First-principles data

crystal; system; method; remark; result
reaction RuO(EtCp)* → Ru(EtCp)* + O* on Ru(10-15) precovered with 11.8 O per nm²; surface cell area 1.35 nm²; optB88-vdW//rev-vdW-DF2; "the same calculation in rev-vdW-DF2 missed its lab check on clean surfaces' barriers; the layer rearranges into a higher form than its reference, and a lower one may exist; the search may have missed a lower arrangement of the layer"; barrier height from the adsorbed reactant to the transition state 0.96 eV
amorphous Si2N2O with 1.7 NH2, 3.4 OH and 3.4 NH per nm²; etch step (*NH)2(*O)Si(OH) + HCl(g) → (*NH)2SiCl(OH) + *OH (HCl breaking the Si-O back bond), at the Si that starts bonded to O at 1.62, O at 1.66, N at 1.70 and N at 1.73 Å, whose 1.66 Å bond breaks, 1.18 nm² cell; transition-state theory on HSE06-D3(BJ)//r²SCAN+rVV10; "r2SCAN+rVV10 missed its lab check on barriers; a higher saddle may lie on the way; its edge-sharing tetrahedra may be unusually reactive; one patch of a glass that a learned potential made; one site of one small amorphous model; the saddle covers only a later part of the step; the surface is metastable, as it has a lower form"; "common logarithm of the rate in s⁻¹ per empty site for crossing the barrier from the gas at 1 Torr and 250 °C -8.5; common logarithm of the rate in s⁻¹ per empty site for crossing the barrier from the gas at 1 Torr and 600 °C -4.0"
the reaction HCOOH* → HCO* + OH* on Mo(321) precovered with 2.4 (Cp) per nm²; 1.67 nm² cell; rev-vdW-DF2; "this method missed its lab check on clean surfaces' barriers; the layer has a lower arrangement that the search missed; any barrier to entering the layer is left out"; apparent activation barrier, referenced to the gas-phase reactant -1.50 eV
GaN (10-10) slab, F-capped at every top Ga and H-capped at every top N, with 8.1 HF/nm² adsorbed; 0.99 nm² surface cell; HSE06//r²SCAN+rVV10; a rebuilt layer, which a real surface needn't reach; "vacuum-referenced VBM of the slab's upper half -9.19 eV; LUMO level of the upper half of the slab relative to vacuum -5.26 eV"